First-principles data

- AsB (F-43m), in tension along [111], other stresses relaxed: DFT-r2SCAN ΔV/V_0 at 1% tensile strain 0.8 %, ΔV/V_0 at 2.5% tensile strain 2.1 %, ΔV/V_0 at 5% tensile strain 4.3 %, ΔV/V_0 at 7.5% tensile strain 6.5 %, ΔV/V_0 at 10% tensile strain 8.8 %, ΔV/V_0 at 12.5% tensile strain 11.1 %
- hydroxylated (010) face of β-phase Ga2O3 with singly coordinated OH at 5.8 nm⁻² and bridging OH at 5.8 nm⁻², band of the Ga-O stretch of OH bonded to Ga (mixed with the antisymmetric Ga-O stretch of OH bonded to two Ga; the 2nd highest in wavenumber of 3 such; 2 modes per cell), 1.4 nm² cell: r2SCAN+rVV10 (remark: not checked against measurements; noisy force constants; less sure, as it couples to atoms that were held) infrared band strength per cell for out-of-plane polarisation 46 km/mol
- vacuum-separated ZrO2 (101) slab containing 8 cation planes and constructed from the non-centrosymmetric orthorhombic structure (space group Pca2_1), polar axis c, with 1 × (Cl⁻ added on the positive face and H⁺ added on the negative face) per 37 Å² cell: r2SCAN+rVV10 (remark: not checked against measurements) mean M–(μ_2-O) bond distance on the face with negative bound charge 1.98 angstrom, mean atoms-in-molecules (AIM) charge per O atom bonded to 2 cations at the negative (P−) polar face -1.25 e, mean M–(μ_3-O) bond distance on the face with negative bound charge 2.16 angstrom, mean atoms-in-molecules (AIM) charge per O atom bonded to 3 cations at the negative (P−) polar face -1.32 e, ⟨d(M–OH)⟩ for μ_2-OH on the P− face 2.24 angstrom, mean q_Bader of OH bound to 2 cations (P− surface) -0.72 e
- polar orthorhombic ZrO2 (space group Pca2_1) with 12.5% of the cations replaced by V and 6.25% of the anions replaced by N, stress-free, one quasi-random Zr28V4O60N4 cell: r2SCAN+rVV10 (remark: the polar phase is strongly distorted; a more distorted form of the stress-free polar phase is lower) mean q_B(V) 2.20 e, mean q_B(Zr) 2.68 e, mean q_B(O) -1.32 e, mean q_B(N) -1.23 e
- amorphous In-Ga-Zn-O (In:Ga:Zn = 1:2:1), Ga atom (neighbours O at 1.83, 1.85 and 1.89 Å; H at 1.60 Å; nearest metal Ga at 3.17 Å; 1.6 Å from the defect) at an O vacancy holding one H (charge 0; as H on metal; the missing O was bonded to 1 In, 2 Ga and 1 Zn; nearest metals Ga at 1.7 Å, In at 1.8 Å, Ga at 2.1 Å, Zn at 2.6 Å and Zn at 3.6 Å): DFT-r2SCAN (remark: not checked against measurements; a learned potential made the glass; this method's Ga and In couplings were 30 to 70% too small in two measured radicals; the isotropic part lacks core polarization; this form is never the stable one in HSE06) Ga-69 isotropic HFCC 483 MHz, ⁶⁹Ga principal HFCC (smallest in magnitude) 457 MHz, gallium-69 principal hyperfine parameter A of intermediate magnitude 458 MHz, largest-magnitude principal component of the gallium-69 hyperfine interaction 534 MHz
- TS2 structure for aqueous-phase Ga–As scission of Ga(OH)2(H2O)-AsH2 (a molecular model of GaAs) by the OH⁻ anion, 3 further explicit waters, etchant at 1 mol/L, hydrolysis; at this point: H transfer: B3LYP-D4/C-PCM Ga–As distance to the leaving group 4.097 angstrom, magnitude of the imaginary frequency ν‡ 1152 cm-1
- a-SiO2 (4.1 OH/nm²), reaction O-H* + Ru(cymene)(chd) → O-Ru(chd)(cymene·H)* (Ru(cymene)(chd) = (1,3-cyclohexadiene)(p-cymene)ruthenium), 1.45 nm² cell: r2SCAN+rVV10 (remark: one patch of a glass that a learned potential made; the reference surface relaxed to a lower form; the slab has a lower form) Bader charge of the reacting O atom at the transition state -1.52 e, Bader charge of the reacting H atom at the transition state 0.26 e, Bader charge of the reacting Ru atom at the transition state 0.76 e, Bader charge of the reacting C atom at the transition state -0.12 e
- Hf0.5Zr0.5O2, tetragonal, S.G. P42/nmc, N on 9.38% of anion sites, compensating O vacancies on 4.69% of O sites, stress-free, one quasi-random Hf16Zr16O55N6 cell: r2SCAN+rVV10 density 8.290 g/cm³, effective polar phonon wavenumber 243 cm-1